Simulation summary

formula	symmetry	case	method	remark	result
Sc3Pt2Ga	Immm	-	DFT-PBEsol	-	density of states within about 0.4 eV of the Fermi level 0.564 states/eV per atom
RbCrSe2	R-3m	neutral Cr interstitial, 28-atom cell	DFT-HSE06	doubtful	calculated widest gap near the Fermi level 1.064 eV
VMo	P4/nmm	(101) surface, 10.9 Å film	DFT-r2SCAN	-	density of states within about 0.2 eV of the Fermi level 0.855 states/eV per atom
Mg5In4Al	P4/mmm	(110) surface, 4.5 Å film	DFT-r2SCAN	doubtful	density of states within about 0.2 eV of the Fermi level 0.470 states/eV per atom
Fe5Ir	Cmmm	(010) surface, 13.0 Å film	DFT-PBEsol	-	work function 3.93 eV
Ti5Nb3CN7	Cm	tantalum dopant on a niobium site (site 2 of 2), site fraction 1/6	DFT-r2SCAN	-	density of states within about 0.4 eV of the Fermi level 0.397 states/eV per atom
Y6Sn3N2	I4/mmm	-	DFT-PBEsol	-	density of states within about 0.4 eV of the Fermi level 0.215 states/eV per atom
FeCuO	P4/nmm	(100) surface, 11.3 Å film	DFT-HSE06	not the ground state	work function 3.70 eV
Zr3PtNi2Zn3	P31m	neutral nickel vacancy, relative to the pure elements, supercell of 27 atoms	PET-OMat-S (machine-learned potential)	-	formation energy 1.70 eV
Cu8Sb	I4/mmm	(100) surface, 7.8 Å film	PET-MAD-S 1.6 (machine-learned potential)	-	surface energy 1.47 J/m2
NiCuTe(110) surface	F-43m	t_film = 4.1 Å	DFT-r2SCAN	-	density of states within about 0.2 eV of the Fermi level 1.083 states/eV per atom
Fe	-	(0001)-oriented film, ~8 Å thick, outermost Fe replaced by Ni	DFT-HSE06	-	net magnetic moment 1.81 μB/atom
Rb2KMnF6	I4/m	oxygen dopant on a fluorine site (4-fold site), site fraction 1/18	DFT-HSE06	-	calculated widest gap near the Fermi level 3.596 eV; calculated gap between filled and empty levels 3.596 eV; net spin moment of the cell 11 μB; largest spin moment on one atom 3.479 μB
Mg6Si2N	Fm-3m	(111) surface, 14.6 Å film	DFT-PBEsol	-	density of states within about 0.2 eV of the Fermi level 0.243 states/eV per atom
Co3RhTe4Br4	R3m	-	r2SCAN+rVV10	doubtful	hole mass (harmonic mean over directions) 2.158 m_e
Zr4InC2S(11-20) surface	P-6m2	t_film = 6.7 Å	DFT-HSE06	-	calculated band gap 0.00 eV
P2S3	Pmn21	arsenic dopant on a phosphorus site, site fraction 1/16	rVV10	-	substitution energy 0.05 eV
Nb5Mo4Fe	P4/mmm	-	DFT-HSE06	-	density of states within about 0.2 eV of the Fermi level 0.559 states/eV per atom; spin polarisation near the Fermi level 2.27 %; largest spin moment on one atom 2.648 μB
Sr3Mg2Cu2As4	P-3m1	-	rev-vdW-DF2	-	calculated widest gap near the Fermi level 0.266 eV; calculated gap between filled and empty levels 0.266 eV
Zn3PbS4	Pm-3m	-	DFT-r2SCAN	-	density of states within about 0.4 eV of the Fermi level 0.143 states/eV per atom
WRu3Ge4	R3	neutral Ru vacancy, 32-atom cell	DFT-r2SCAN	-	mean outward shift of the defect site's first shell of neighbours -0.053 Å; largest shift of a host atom 0.218 Å
In4Ga2As5Sb	P2	neutral arsenic vacancy (site 2 of 3), relative to the pure elements, supercell of 24 atoms	DFT-HSE06	doubtful: it includes the strain energy of another functional's geometry	formation energy 3.00 eV
BaLaRu2Ge2	P4mm	silver dopant on a ruthenium site, site fraction 1/8	SOGGA	doubtful: it includes the strain energy of another functional's geometry	substitution energy 0.83 eV
TiCoSi4(11-20) surface	R-3m	t_film = 3.6 Å	DFT (LDA)	doubtful: it includes the strain energy of another functional's geometry	surface energy 1.84 J/m2